| Formula | Functional | Remark | Result |
|---|---|---|---|
| film of Pm3̄m Sr₃BiN(110) on P2₁/m ZrS₃(001) | r²SCAN+rVV10 | - | work per unit area to separate the interface into two free surfaces 1.03 J m⁻²; shortest film–substrate distance 2.98 Å; interface dipole potential step ΔV -3.07 eV |
| film of Pm3̄m CoGa(110) on Im3̄m V(110) | r²SCAN+rVV10 | - | work per unit area to separate the interface into two free surfaces 4.64 J m⁻²; shortest film–substrate distance 2.25 Å; contact potential 0.0498 eV |
| film of P2/c ScNbO₄(010) on Pna2₁ MgSiN₂(010) | r²SCAN+rVV10 | - | work per unit area to separate the interface into two free surfaces 2.82 J m⁻²; shortest film–substrate distance 1.68 Å; interface dipole potential step ΔV 1.07 eV |
| Im-3m Fe(110) on R-3m CuCrO2(1-102), fit 2 | r²SCAN+rVV10 | this method failed a lab check: work of separation | work per unit area to separate the interface into two free surfaces 2.00 J m⁻² |
| P42/mnm SnO2(100) on P63mc AlN(10-10) | r²SCAN+rVV10 | - | work per unit area to separate the interface into two free surfaces 2.76 J m⁻²; shortest film–substrate distance 1.82 Å; interface dipole potential step ΔV 2.12 eV |
| film of P2₁/m Zn₃Mo₂O₉(001) on Fm3̄m SrCl₂(110) | r²SCAN+rVV10 | - | work per unit area to separate the interface into two free surfaces 0.546 J m⁻²; shortest film–substrate distance 2.26 Å; interface dipole potential step ΔV 1.82 eV |
| film of Pm3̄m ScRh₃(100) on Fm3̄m VN(100) | r²SCAN+rVV10 | - | work per unit area to separate the interface into two free surfaces 2.85 J m⁻²; shortest film–substrate distance 2.09 Å; contact potential 0.698 eV |
| film of P6₃/mmc PdTe(101̄0) on P4/mmm NbIr(110) | r²SCAN+rVV10 | - | work per unit area to separate the interface into two free surfaces 2.78 J m⁻²; shortest film–substrate distance 2.54 Å; contact potential 0.298 eV |
| bilayer CrCuP2S6 | r²SCAN+rVV10 | - | energy per unit area required to separate the layers 0.281 J m⁻²; interlayer shear stiffness 14.0 GPa/nm; van der Waals gap (nucleus to nucleus) 3.12 Å |
| P63/mmc LiO(10-12) on Fm-3m RbBr(100) | r²SCAN+rVV10 | - | work per unit area to separate the interface into two free surfaces 0.532 J m⁻²; shortest film–substrate distance 2.61 Å; interface dipole potential step ΔV 0.979 eV |
| film of Pmmn Ag₃Sn(021) on P6₃/mmc Co(101̄0) | r²SCAN+rVV10 | - | work per unit area to separate the interface into two free surfaces 2.58 J m⁻²; shortest film–substrate distance 2.54 Å; contact potential -0.386 eV |
| film of P6₃/mmc MoS₂(0001) on Pmn2₁ Cu₂MgSiSe₄(010) | r²SCAN+rVV10 | - | work per unit area to separate the interface into two free surfaces 0.258 J m⁻²; shortest film–substrate distance 3.26 Å; interface dipole potential step ΔV 0.114 eV |